First-principles data

Q: What does scalar-relativistic r²SCAN give for an isolated pair of neutral C and Pd atoms (lowest electronic state found, spin-unrestricted)?
A: The net number of unpaired electrons at 0.15 Å is 2, the net number of unpaired electrons at 0.2 Å is 2, the net number of unpaired electrons at 0.25 Å is 2, the net number of unpaired electrons at 0.3 Å is 2, the net number of unpaired electrons at 0.35 Å is 2 and the net number of unpaired electrons at 0.4 Å is 2.

Task: estimate the scalar-relativistic r²SCAN result for a single gas-phase pair of neutral Mg and Ru atoms (lowest electronic state found, spin-unrestricted).
Answer: net number of unpaired electrons at 1.3 Å 0.00, net number of unpaired electrons at 1.4 Å 2, net number of unpaired electrons at 1.5 Å 2, net number of unpaired electrons at 1.6 Å 2, net number of unpaired electrons at 1.8 Å 2 and net number of unpaired electrons at 2 Å 2